DFT results

transition-state theory on rev-vdW-DF2//r2SCAN+rVV10 predicts that the reaction O-H* + RuO4 → O-RuO3(OH)* at a full inhibitor layer of benzotriazole (bound by benzotriazole + OH* → C6H4N3* + H2O; 2.1 per nm²), less one molecule per cell, on non-crystalline SiO2 with 4.1 surface OH groups per square nanometer (A = 1.45 nm², P = 10 Pa) (remark: not checked against measurements; one patch of a glass that a learned potential made; the product can fall back, so it assumes a further step that takes 1 s; the reference layer relaxed to a lower form; the slab has a lower form; with estimated vibrations) has a log10 of the net rate per site in s⁻¹ at 150 °C, for this reaction in the absence of competing ones of -21.1, a log10 of the net rate per site in s⁻¹ at 250 °C, for this reaction in the absence of competing ones of -19.4 and a log10 of the net rate per site in s⁻¹ at 350 °C, for this reaction in the absence of competing ones of -18.2.